{"compound": "Rb2CuV2O12P2", "space_group": "P2_1/c", "method": "r2SCAN shifted to the HSE06 gap", "index of refraction at 589 nm for light polarized 7° from the c-axis": 1.73, "refractive index for 589 nm light polarised parallel to the b-axis": 1.77, "index of refraction at 589 nm approximately perpendicular to the bc-plane": 1.87}
{"compound": "CoCaSrN2", "space_group": "C2/m", "method": "r2SCAN shifted to the HSE06 gap", "theoretical onset energy in excess of the band gap E_g [eV]": 0.35, "direct absorption onset at α = 10 μm⁻¹ [eV]": 2.58, "α_direct at λ = 589 nm [per μm]": 0.63, "maximum theoretical PV efficiency for a 0.5-micrometer-thick absorber (direct absorption only) [%]": 15.2}
{"compound": "SnHf4SiC2", "space_group": "P-6m2", "method": "r²SCAN", "N(E_F) including spin-orbit coupling [per eV per atom]": 0.29}
{"compound": "CuIrHf4", "space_group": "Cmmm", "method": "r²SCAN", "reflectivity (450 nm) [%]": 55, "reflectivity (550 nm) [%]": 55, "reflectivity (633 nm) [%]": 53, "reflectivity (650 nm) [%]": 54}
{"compound": "In3Pd4Sc", "space_group": "I4/mmm", "method": "r²SCAN", "volume-normalised absorption cross-section of a small spherical particle in water over 400–700 nm [μm²/μm³]": 19, "volume-normalised absorption cross-section of a small spherical particle in water over 700–1350 nm [μm²/μm³]": 6.6}
{"compound": "La3Si2O8F", "space_group": "C2/c", "method": "r²SCAN", "formation energy [eV per atom]": -3.64}
{"compound": "GdHBrF", "space_group": "R-3m", "method": "r2SCAN+rVV10", "hull distance [meV per atom]": 38, "E_coh per atom [eV per atom]": 4.69, "ρ [g/cm3]": 6.32}
{"compound": "HfGa2", "space_group": "Cmmm", "method": "r²SCAN", "interband contribution to ε_2 at 0.5 eV": 51, "interband contribution to ε_2 at 0.75 eV": 36, "interband contribution to ε_2 at 1 eV": 32, "interband contribution to ε_2 at 1.25 eV": 27, "interband contribution to ε_2 at 1.5 eV": 28, "interband contribution to ε_2 at 2 eV": 27}
{"compound": "Zn3RhLa4", "space_group": "P4/mmm", "method": "r²SCAN", "L*": 80, "color coordinate a*": -4, "b* (CIELAB color)": -1, "C*_ab": 4}
{"compound": "Ag2ClF2", "space_group": "Fddd", "method": "r²SCAN", "cell volume per atom [Å³ per atom]": 16.9}
{"compound": "Ge2AsTe4", "space_group": "C2/m", "method": "r2SCAN+rVV10", "Ge-site V_zz [×10²¹ V/m²]": 1.05, "η_Q(Ge)": 0.15, "Ge quadrupolar coupling constant C_Q (absolute value) [MHz]": 5.00, "frequency of the uppermost Ge NQR line [MHz]": 0.832, "As-site V_zz [×10²¹ V/m²]": 2.62, "η_Q(As)": 0.94}
{"compound": "Bi2Hf", "space_group": "I4/mcm", "method": "r2SCAN+rVV10", "DOS at the Fermi level [per eV per atom]": 0.25}